[r2SCAN+rVV10] Bi adatom at a close-packed Rh(100) step (remark: this method missed its lab check on barriers; the program warned about an electronic state; the slab's magnetism may be an artefact): migration barrier on the upper terrace, by hopping = 0.897 eV, ledge diffusion barrier, hopping at the foot of the step = 0.522 eV, barrier for adatom descent by rolling over the step edge, from the upper-edge site = 1.322 eV, Schwoebel barrier for hopping over the step edge (descent saddle less terrace saddle) = 0.507 eV, step-edge exchange barrier for downward transport, referenced to the adatom at the upper edge = 1.514 eV, additional step-edge barrier for exchange descent, taken as descent saddle energy minus terrace saddle energy = 0.699 eV